First-principles data

Al(C2H5)F2(ads) → AlF2(ads) + C2H5(ads) on Al3Ta(110) with Al termination; harmonic transition-state theory on r²SCAN+rVV10//rev-vdW-DF2 (remark: the same calculation in rev-vdW-DF2 missed its lab check on barriers); decadic logarithm of the forward rate coefficient in s⁻¹ at 200 °C: 2.5; decadic logarithm of the forward rate coefficient in s⁻¹ at 300 °C: 4.3; decadic logarithm of the forward rate coefficient in s⁻¹ at 400 °C: 5.6; log10 of the reverse reaction rate per site in s⁻¹ at unit coverages and 300 °C: 11.5; log10 of the reactive sticking coefficient at 300 °C: 0.0
reaction O2* → 2 O* on Ru(0001) precovered with 2.0 tmm per nm², 1.02 nm² cell, tmm: trimethylenemethane; harmonic transition-state theory on rev-vdW-DF2 (remark: this method missed its lab check on clean surfaces' barriers; an adsorbed state may be short-lived; it may split as it lands; no saddle, as the path falls straight to the products); decadic logarithm of the forward rate coefficient in s⁻¹ at 200 °C: 12.9; decadic logarithm of the forward rate coefficient in s⁻¹ at 300 °C: 12.8; decadic logarithm of the forward rate coefficient in s⁻¹ at 400 °C: 12.7
surface reaction cyclo[C(CH2CH3)(SiH2)CHCHCHCH](ads) → EtCp(ads) + SiH2(ads) on Si-terminated IrSi(011) (b < a < c setting); harmonic transition-state theory on optB88-vdW//rev-vdW-DF2 (remark: the same calculation in rev-vdW-DF2 missed its lab check on barriers); decadic logarithm of the forward rate coefficient in s⁻¹ at 200 °C: 2.5; decadic logarithm of the forward rate coefficient in s⁻¹ at 300 °C: 4.4; decadic logarithm of the forward rate coefficient in s⁻¹ at 400 °C: 5.8; log10 of the reverse reaction rate per site in s⁻¹ at unit coverages and 300 °C: 3.3
decomposition of adsorbed Al(Me-amd)(C2H5)2 to surface-bound Al(Me-amd)(C2H5) and C2H5 fragments over Al/Ni-terminated NiAl(110), Me-amd: N,N'-dimethylacetamidinate; harmonic transition-state theory on RPBE//rev-vdW-DF2 (remark: the reactant is unbound in this method, so this means little); decadic logarithm of the forward rate coefficient in s⁻¹ at 200 °C: 10.4; decadic logarithm of the forward rate coefficient in s⁻¹ at 300 °C: 10.9; decadic logarithm of the forward rate coefficient in s⁻¹ at 400 °C: 11.3
the reaction MoO(Cp)* → MoO* + (Cp)* on Mo(110); harmonic transition-state theory on RPBE//rev-vdW-DF2; decadic logarithm of the forward rate coefficient in s⁻¹ at 200 °C: 3.2; decadic logarithm of the forward rate coefficient in s⁻¹ at 300 °C: 5.0; decadic logarithm of the forward rate coefficient in s⁻¹ at 400 °C: 6.2; log10 of the reverse reaction rate per site in s⁻¹ at unit coverages and 300 °C: 8.0
dissociation step *CH3N(C)CH2 → *CH3NC + *CH2 on the (111) facet of Cu; harmonic transition-state theory on rev-vdW-DF2 (remark: this method missed its lab check on barriers; a stray imaginary mode, so a lower structure may lie near); decadic logarithm of the forward rate coefficient in s⁻¹ at 200 °C: 2.8; decadic logarithm of the forward rate coefficient in s⁻¹ at 300 °C: 4.7; decadic logarithm of the forward rate coefficient in s⁻¹ at 400 °C: 6.0; log10 of the reverse reaction rate per site in s⁻¹ at unit coverages and 300 °C: 2.0
formation of PH* and H* from PH2* on the Mo/N-terminated β-Mo2N(001) slab; harmonic transition-state theory on optB88-vdW//rev-vdW-DF2 (remark: the same calculation in rev-vdW-DF2 missed its lab check on barriers; the saddle is mainly another motion than the bond's breaking); decadic logarithm of the forward rate coefficient in s⁻¹ at 200 °C: 12.3; decadic logarithm of the forward rate coefficient in s⁻¹ at 300 °C: 12.4; decadic logarithm of the forward rate coefficient in s⁻¹ at 400 °C: 12.4
elementary step CH2CHCH2* + * → CH2CHCH* + H* on Rh(211); harmonic transition-state theory on rev-vdW-DF2 (remark: this method missed its lab check on barriers); decadic logarithm of the forward rate coefficient in s⁻¹ at 200 °C: 6.4; decadic logarithm of the forward rate coefficient in s⁻¹ at 300 °C: 7.4; decadic logarithm of the forward rate coefficient in s⁻¹ at 400 °C: 8.2; log10 of the reverse reaction rate per site in s⁻¹ at unit coverages and 300 °C: 9.1
the reaction CH3C(O)CHC(CH2)O* → CH2C(O)CHC(CH2)O* + H* on Ni(111); harmonic transition-state theory on rev-vdW-DF2 (remark: this method missed its lab check on barriers); decadic logarithm of the forward rate coefficient in s⁻¹ at 200 °C: 7.7; decadic logarithm of the forward rate coefficient in s⁻¹ at 300 °C: 8.6; decadic logarithm of the forward rate coefficient in s⁻¹ at 400 °C: 9.2; log10 of the reverse reaction rate per site in s⁻¹ at unit coverages and 300 °C: 8.1
reaction Al(CH3)3I(a) → Al(CH3)3(a) + I(a) on Al-terminated γ-TiAl(110); harmonic transition-state theory on r²SCAN+rVV10//rev-vdW-DF2 (remark: the same calculation in rev-vdW-DF2 missed its lab check on barriers; only an estimate, as no saddle converged; the slab's lower magnetic state isn't used); decadic logarithm of the forward rate coefficient in s⁻¹ at 200 °C: 10.3; decadic logarithm of the forward rate coefficient in s⁻¹ at 300 °C: 10.9; decadic logarithm of the forward rate coefficient in s⁻¹ at 400 °C: 11.4; log10 of the reverse reaction rate per site in s⁻¹ at unit coverages and 300 °C: 7.2
Mo(PF3)5(ads) → Mo(PF3)4(ads) + PF3(ads) on Mo3Si(110) with Si termination; harmonic transition-state theory on optB88-vdW//rev-vdW-DF2 (remark: the same calculation in rev-vdW-DF2 missed its lab check on barriers; a ligand is bound by another atom than usual); decadic logarithm of the forward rate coefficient in s⁻¹ at 200 °C: 12.2; decadic logarithm of the forward rate coefficient in s⁻¹ at 300 °C: 12.2; decadic logarithm of the forward rate coefficient in s⁻¹ at 400 °C: 12.2
elementary step CHCHCHC* + * → CCHCHC* + H* on Ir(211); harmonic transition-state theory on optB88-vdW//rev-vdW-DF2 (remark: the same calculation in rev-vdW-DF2 missed its lab check on barriers; the barrier may be far too high, as the path may not begin at the reactant's lowest pose); decadic logarithm of the forward rate coefficient in s⁻¹ at 200 °C: 6.9; decadic logarithm of the forward rate coefficient in s⁻¹ at 300 °C: 8.0; decadic logarithm of the forward rate coefficient in s⁻¹ at 400 °C: 8.8; log10 of the reverse reaction rate per site in s⁻¹ at unit coverages and 300 °C: 7.0
reaction Ti(N(CH3)2)Cl2* → Ti(N(CH3)2)Cl* + Cl* on Si-terminated C54-TiSi2(111); harmonic transition-state theory on optB88-vdW//rev-vdW-DF2 (remark: the same calculation in rev-vdW-DF2 missed its lab check on barriers); decadic logarithm of the forward rate coefficient in s⁻¹ at 200 °C: 7.1; decadic logarithm of the forward rate coefficient in s⁻¹ at 300 °C: 8.0; decadic logarithm of the forward rate coefficient in s⁻¹ at 400 °C: 8.6; log10 of the reverse reaction rate per site in s⁻¹ at unit coverages and 300 °C: 11.1
the reaction CH3CCHC(CH2)O* → CH3CCHCCH2* + O* on Sc/Si-terminated ScSi(010) (axes c < a < b); harmonic transition-state theory on RPBE//rev-vdW-DF2; decadic logarithm of the forward rate coefficient in s⁻¹ at 200 °C: 1.2; decadic logarithm of the forward rate coefficient in s⁻¹ at 300 °C: 3.3; decadic logarithm of the forward rate coefficient in s⁻¹ at 400 °C: 4.7
cleavage of CH2CCH2* into CH2C* and CH2* on δ-Ni2Si(100) terminated by Ni (axis convention b < a < c); harmonic transition-state theory on r²SCAN+rVV10//rev-vdW-DF2 (remark: the same calculation in rev-vdW-DF2 missed its lab check on barriers); decadic logarithm of the forward rate coefficient in s⁻¹ at 200 °C: 2.4; decadic logarithm of the forward rate coefficient in s⁻¹ at 300 °C: 4.2; decadic logarithm of the forward rate coefficient in s⁻¹ at 400 °C: 5.4; log10 of the reverse reaction rate per site in s⁻¹ at unit coverages and 300 °C: 6.0; log10 of the reactive sticking coefficient at 300 °C: 0.0
surface step Al(C2H5)2* + RuF5* → Al(C2H5)2F* + RuF4* on the aluminum-terminated (100) face of RuAl; harmonic transition-state theory on optB88-vdW//rev-vdW-DF2 (remark: the same calculation in rev-vdW-DF2 missed its lab check on barriers; a lower minimum lies just before the saddle); log10 of the forward rate constant in s⁻¹ at 200 °C, per site at unit coverages: 10.7; log10 of the forward rate constant in s⁻¹ at 300 °C, per site at unit coverages: 11.2; log10 of the forward rate constant in s⁻¹ at 400 °C, per site at unit coverages: 11.6
step in which adsorbed CH3CH(CH2)NC(CH3)O and adsorbed O react to give adsorbed CH3CH(CH)NC(CH3)O and adsorbed OH on Co(0001); harmonic transition-state theory on optB88-vdW//rev-vdW-DF2 (remark: the same calculation in rev-vdW-DF2 missed its lab check on barriers); log10 of the forward rate constant in s⁻¹ at 200 °C, per site at unit coverages: 2.4; log10 of the forward rate constant in s⁻¹ at 300 °C, per site at unit coverages: 4.3; log10 of the forward rate constant in s⁻¹ at 400 °C, per site at unit coverages: 5.7; log10 of the reverse reaction rate per site in s⁻¹ at unit coverages and 300 °C: 5.2
the reaction Co(CH2CHCH)(CO)3* → Co(CO)3* + CH2CHCH* on Si-terminated CoSi2(111); harmonic transition-state theory on optB88-vdW//rev-vdW-DF2 (remark: the same calculation in rev-vdW-DF2 missed its lab check on barriers; further bonds break past the saddle); decadic logarithm of the forward rate coefficient in s⁻¹ at 200 °C: 9.0; decadic logarithm of the forward rate coefficient in s⁻¹ at 300 °C: 9.6; decadic logarithm of the forward rate coefficient in s⁻¹ at 400 °C: 10.1; log10 of the reverse reaction rate per site in s⁻¹ at unit coverages and 300 °C: 3.4
SiCl3OC(CH3)(CHC(CH3)(O))* → acac* + SiCl3* on the Si-terminated PtSi(011) surface (b < a < c), acac: acetylacetonate; harmonic transition-state theory on rev-vdW-DF2 (remark: this method missed its lab check on barriers; a lower, chelated state may have been missed; only an estimate, as no saddle converged); decadic logarithm of the forward rate coefficient in s⁻¹ at 200 °C: -0.5; decadic logarithm of the forward rate coefficient in s⁻¹ at 300 °C: 1.9; decadic logarithm of the forward rate coefficient in s⁻¹ at 400 °C: 3.6
the reaction Al(CH3CH(CH2)CH3)(acac)* → Al(acac)* + CH3CH(CH2)CH3* on Al/Co-terminated CoAl(110), acac: acetylacetonate; harmonic transition-state theory on r²SCAN+rVV10//rev-vdW-DF2 (remark: the same calculation in rev-vdW-DF2 missed its lab check on barriers; the program warned about an electronic state; an earlier saddle may be higher; the slab's lower magnetic state isn't used); decadic logarithm of the forward rate coefficient in s⁻¹ at 200 °C: 8.2; decadic logarithm of the forward rate coefficient in s⁻¹ at 300 °C: 9.4; decadic logarithm of the forward rate coefficient in s⁻¹ at 400 °C: 10.2
surface reaction cyclo[CH(SiI)CHCHCHCH](ads) → cyclo[CH(Si)CHCHCHCH](ads) + I(ads) on NiSi(111) with mixed Ni/Si termination; harmonic transition-state theory on rev-vdW-DF2 (remark: this method missed its lab check on barriers; the surface itself rearranges); decadic logarithm of the forward rate coefficient in s⁻¹ at 200 °C: 10.4; decadic logarithm of the forward rate coefficient in s⁻¹ at 300 °C: 10.8; decadic logarithm of the forward rate coefficient in s⁻¹ at 400 °C: 11.1; log10 of the reverse reaction rate per site in s⁻¹ at unit coverages and 300 °C: 4.8
surface reaction CHCHC_ads → CHC_ads + CH_ads on tetragonal MoSi2(112), Si termination; harmonic transition-state theory on rev-vdW-DF2 (remark: this method missed its lab check on barriers; a much lower path may exist); decadic logarithm of the forward rate coefficient in s⁻¹ at 200 °C: -11.3; decadic logarithm of the forward rate coefficient in s⁻¹ at 300 °C: -7.0; decadic logarithm of the forward rate coefficient in s⁻¹ at 400 °C: -4.0
H loss from Si3H8* to give SiH3SiH2SiH2* and H* on the Si-terminated (210) facet of TiSi (axis convention b < c < a); harmonic transition-state theory on optB88-vdW//rev-vdW-DF2 (remark: the same calculation in rev-vdW-DF2 missed its lab check on barriers; an adsorbate has partly split; it probably has a faster way to split); decadic logarithm of the forward rate coefficient in s⁻¹ at 200 °C: 10.4; decadic logarithm of the forward rate coefficient in s⁻¹ at 300 °C: 10.7; decadic logarithm of the forward rate coefficient in s⁻¹ at 400 °C: 11.0; log10 of the reverse reaction rate per site in s⁻¹ at unit coverages and 300 °C: 9.0
reaction Co(CH3CH(CH2)NC(CH3)NCH(CH3)CH3)* → Co* + CH3CH(CH2)NC(CH3)NCH(CH3)CH3* on Co/Si-terminated CoSi(100); harmonic transition-state theory on optB88-vdW//rev-vdW-DF2 (remark: the same calculation in rev-vdW-DF2 missed its lab check on barriers; DFT didn't follow the whole path); decadic logarithm of the forward rate coefficient in s⁻¹ at 200 °C: 1.7; decadic logarithm of the forward rate coefficient in s⁻¹ at 300 °C: 3.5; decadic logarithm of the forward rate coefficient in s⁻¹ at 400 °C: 4.9; log10 of the reverse reaction rate per site in s⁻¹ at unit coverages and 300 °C: 6.4